According to PBE, ordered Cd<sub>0.5</sub>Hg<sub>0.5</sub>Se<sub>0.5</sub>Te<sub>0.5</sub> (space group #25) (-1% (001) biaxial strain) has an E<sub>strain</sub> of 0.874 meV per atom and a ⟨σ<sub>∥</sub>⟩ (tension positive) of -0.396 GPa. At the LDA level, ordered In<sub>0.75</sub>Ga<sub>0.25</sub>Te (space group #156) (+1% (0001) biaxial strain) shows an E<sub>strain</sub> of 1.415 meV per atom and a ⟨σ<sub>∥</sub>⟩ (tension positive) of 0.616 GPa.